| Compound | Symmetry | Case | Method | Remark | Highest optical phonon frequency at Γ [cm-1] |
|---|---|---|---|---|---|
| SiGe2N4 | I-42d | -1% biaxial strain in the (001) plane | DFT (PBEsol) | without LO-TO splitting | 901 |
| MgCdZnO3 | Imm2 | +3% uniaxial strain along [100], other dimensions held | DFT (PBE) | without LO-TO splitting | 509 |
| Ba2SrSn3O9 | P-3m1 | - | rigid-ion Morse (force field) | without LO-TO splitting | 808 |
| CuAu-ordered GaP<sub>0.5</sub>As<sub>0.5</sub> | - | - | PET-OMat-S (machine-learned potential) | without LO-TO splitting | 332 |